First-principles data

Compound & Case & Functional & Remark & Result \\
\hline
the reaction CO* → C* + O* on Si-terminated C54-TiSi2(111) & - & harmonic transition-state theory on RPBE//rev-vdW-DF2 & the surface itself rearranges; a much lower path may exist; only an estimate, as no saddle converged & log₁₀ of the forward rate constant k_f (s⁻¹) at 200 °C -2.1; log₁₀ of the forward rate constant k_f (s⁻¹) at 300 °C 0.4; log₁₀ of the forward rate constant k_f (s⁻¹) at 400 °C 2.1; log10 of the reverse rate coefficient in s⁻¹ per surface site at 300 °C, for unit coverages of the reacting species -4.5; log10 of the reaction probability per gas-surface collision at 300 °C -8.1 \\
Cl atom transfer from adsorbed SiCl3CH3 to the Si-terminated NbSi2(10-12) surface, leaving SiCl2CH3* & - & harmonic transition-state theory on r2SCAN+rVV10//rev-vdW-DF2 & the same calculation in rev-vdW-DF2 missed its lab check on barriers & log₁₀ of the forward rate constant k_f (s⁻¹) at 200 °C 5.6; log₁₀ of the forward rate constant k_f (s⁻¹) at 300 °C 6.7; log₁₀ of the forward rate constant k_f (s⁻¹) at 400 °C 7.5; log10 of the reverse rate coefficient in s⁻¹ per surface site at 300 °C, for unit coverages of the reacting species -1.5; log10 of the reaction probability per gas-surface collision at 300 °C -5.9 \\
the reaction MoO(NH3)Cl4* → MoOCl4* + NH3* on Mo/N-terminated β-Mo2N(001) & - & harmonic transition-state theory on optB88-vdW//rev-vdW-DF2 & the same calculation in rev-vdW-DF2 missed its lab check on barriers; only an estimate, as no saddle converged; further bonds break past the saddle & log₁₀ of the forward rate constant k_f (s⁻¹) at 200 °C 10.3; log₁₀ of the forward rate constant k_f (s⁻¹) at 300 °C 11.1; log₁₀ of the forward rate constant k_f (s⁻¹) at 400 °C 11.7 \\
H-elimination step cyclo[C(CH2CH3)CH2CH2CH2CH]* → cyclo[C(CH2CH3)CH2CH2CHCH]* + H* on an Ir(211) slab & - & harmonic transition-state theory on r2SCAN+rVV10//rev-vdW-DF2 & the same calculation in rev-vdW-DF2 missed its lab check on barriers & log₁₀ of the forward rate constant k_f (s⁻¹) at 200 °C 11.4; log₁₀ of the forward rate constant k_f (s⁻¹) at 300 °C 11.7; log₁₀ of the forward rate constant k_f (s⁻¹) at 400 °C 12.0; log10 of the reverse rate coefficient in s⁻¹ per surface site at 300 °C, for unit coverages of the reacting species 4.3; log10 of the reaction probability per gas-surface collision at 300 °C 0.0 \\
H-elimination step cyclo[CH(O)CH2CH2CHCHCH2CH2CH]* → cyclo[CCH2CH2CH(O)CHCH2CH2CH]* + H* on an Rh(211) slab & - & harmonic transition-state theory on rev-vdW-DF2 & this method missed its lab check on barriers & log₁₀ of the forward rate constant k_f (s⁻¹) at 200 °C 9.5; log₁₀ of the forward rate constant k_f (s⁻¹) at 300 °C 10.1; log₁₀ of the forward rate constant k_f (s⁻¹) at 400 °C 10.5; log10 of the reverse rate coefficient in s⁻¹ per surface site at 300 °C, for unit coverages of the reacting species 7.1 \\
the reaction Ru(chd)(CO)3* → Ru(CO)3* + chd* on Ru(0001) & chd: 1,3-cyclohexadiene & harmonic transition-state theory on rev-vdW-DF2 & this method missed its lab check on barriers; only an estimate, as no saddle converged & log₁₀ of the forward rate constant k_f (s⁻¹) at 200 °C -2.1; log₁₀ of the forward rate constant k_f (s⁻¹) at 300 °C 0.7; log₁₀ of the forward rate constant k_f (s⁻¹) at 400 °C 2.6; log10 of the reverse rate coefficient in s⁻¹ per surface site at 300 °C, for unit coverages of the reacting species -6.1; log10 of the reaction probability per gas-surface collision at 300 °C 0.0 \\
SiHF2* → SiHF* + F* on Mo(321) & - & harmonic transition-state theory on r2SCAN+rVV10//rev-vdW-DF2 & the same calculation in rev-vdW-DF2 missed its lab check on barriers & log₁₀ of the forward rate constant k_f (s⁻¹) at 200 °C 9.2; log₁₀ of the forward rate constant k_f (s⁻¹) at 300 °C 9.9; log₁₀ of the forward rate constant k_f (s⁻¹) at 400 °C 10.4; log10 of the reverse rate coefficient in s⁻¹ per surface site at 300 °C, for unit coverages of the reacting species 3.0 \\
splitting of adsorbed CH3CH2CH3 into adsorbed CH3CH2CH2 and one hydrogen adatom on the silicon-terminated (10-11) plane of hexagonal MoSi2 & - & harmonic transition-state theory on r2SCAN+rVV10//rev-vdW-DF2 & the same calculation in rev-vdW-DF2 missed its lab check on barriers & log₁₀ of the forward rate constant k_f (s⁻¹) at 200 °C -2.6; log₁₀ of the forward rate constant k_f (s⁻¹) at 300 °C -0.1; log₁₀ of the forward rate constant k_f (s⁻¹) at 400 °C 1.6; log10 of the reverse rate coefficient in s⁻¹ per surface site at 300 °C, for unit coverages of the reacting species -3.4; log10 of the reaction probability per gas-surface collision at 300 °C -12.5 \\
the reaction Al(N(CH3)2)2Cl* → Al(N(CH3)2)Cl* + N(CH3)2* on Al-terminated RuAl(100) & - & harmonic transition-state theory on optB88-vdW//rev-vdW-DF2 & the same calculation in rev-vdW-DF2 missed its lab check on barriers & log₁₀ of the forward rate constant k_f (s⁻¹) at 200 °C 3.5; log₁₀ of the forward rate constant k_f (s⁻¹) at 300 °C 5.3; log₁₀ of the forward rate constant k_f (s⁻¹) at 400 °C 6.5; log10 of the reverse rate coefficient in s⁻¹ per surface site at 300 °C, for unit coverages of the reacting species 11.6; log10 of the reaction probability per gas-surface collision at 300 °C 0.0 \\
AlH2 + CuCl → AlH2Cl + Cu reaction with all species adsorbed on Al-terminated θ-CuAl2(001) & - & harmonic transition-state theory on r2SCAN+rVV10//rev-vdW-DF2 & the same calculation in rev-vdW-DF2 missed its lab check on barriers; the saddle is only one stage's, and another may be higher; a lower minimum lies just before the saddle; DFT didn't follow the whole path & log10 of the forward rate constant in s⁻¹ at 200 °C, per site at unit coverages 10.0; log10 of the forward rate constant in s⁻¹ at 300 °C, per site at unit coverages 10.5; log10 of the forward rate constant in s⁻¹ at 400 °C, per site at unit coverages 10.8 \\
CH3CH(CH3)OH* → CH3CH(CH2)OH* + H* on Ni(111) & - & harmonic transition-state theory on r2SCAN+rVV10//rev-vdW-DF2 & the same calculation in rev-vdW-DF2 missed its lab check on barriers & log₁₀ of the forward rate constant k_f (s⁻¹) at 200 °C 4.7; log₁₀ of the forward rate constant k_f (s⁻¹) at 300 °C 6.0; log₁₀ of the forward rate constant k_f (s⁻¹) at 400 °C 6.9; log10 of the reverse rate coefficient in s⁻¹ per surface site at 300 °C, for unit coverages of the reacting species 6.9; log10 of the reaction probability per gas-surface collision at 300 °C -3.1 \\
the reaction W(CH2)(CH3)* → W(CH3)* + CH2* on W(110) & - & harmonic transition-state theory on rev-vdW-DF2 & this method missed its lab check on barriers & log₁₀ of the forward rate constant k_f (s⁻¹) at 200 °C 8.0; log₁₀ of the forward rate constant k_f (s⁻¹) at 300 °C 9.2; log₁₀ of the forward rate constant k_f (s⁻¹) at 400 °C 10.0; log10 of the reverse rate coefficient in s⁻¹ per surface site at 300 °C, for unit coverages of the reacting species 8.1 \\
the reaction CH3C(C)CH* → CH3CC* + CH* on Al/Sc-terminated Al3Sc(111) & - & harmonic transition-state theory on r2SCAN+rVV10//rev-vdW-DF2 & the same calculation in rev-vdW-DF2 missed its lab check on barriers & log₁₀ of the forward rate constant k_f (s⁻¹) at 200 °C -0.5; log₁₀ of the forward rate constant k_f (s⁻¹) at 300 °C 1.9; log₁₀ of the forward rate constant k_f (s⁻¹) at 400 °C 3.7; log10 of the reverse rate coefficient in s⁻¹ per surface site at 300 °C, for unit coverages of the reacting species 5.7 \\
the reaction Ti(CH3CH(CH3)O)(NH)* → Ti(CH3CH(CH3)OH)N* on N/Ti-terminated TiN(100) & - & harmonic transition-state theory on RPBE//rev-vdW-DF2 & - & log₁₀ of the forward rate constant k_f (s⁻¹) at 200 °C -8.3; log₁₀ of the forward rate constant k_f (s⁻¹) at 300 °C -4.6; log₁₀ of the forward rate constant k_f (s⁻¹) at 400 °C -2.0; base-10 logarithm of the reverse reaction rate constant in s⁻¹ at 300 °C 10.6 \\
CH2CHCH* → CH2CCH* + H* on Cu(111) & - & harmonic transition-state theory on optB88-vdW//rev-vdW-DF2 & the same calculation in rev-vdW-DF2 missed its lab check on barriers & log₁₀ of the forward rate constant k_f (s⁻¹) at 200 °C 1.4; log₁₀ of the forward rate constant k_f (s⁻¹) at 300 °C 3.5; log₁₀ of the forward rate constant k_f (s⁻¹) at 400 °C 5.0; log10 of the reverse rate coefficient in s⁻¹ per surface site at 300 °C, for unit coverages of the reacting species 5.4 \\
dissociation of adsorbed CH2C(N)NH2 into adsorbed CH2C(N)NH and H on the Ni/Si-terminated NiSi(111) surface & - & harmonic transition-state theory on r2SCAN+rVV10//rev-vdW-DF2 & the same calculation in rev-vdW-DF2 missed its lab check on barriers; the surface itself rearranges & log₁₀ of the forward rate constant k_f (s⁻¹) at 200 °C 3.0; log₁₀ of the forward rate constant k_f (s⁻¹) at 300 °C 4.6; log₁₀ of the forward rate constant k_f (s⁻¹) at 400 °C 5.7; log10 of the reverse rate coefficient in s⁻¹ per surface site at 300 °C, for unit coverages of the reacting species 0.0 \\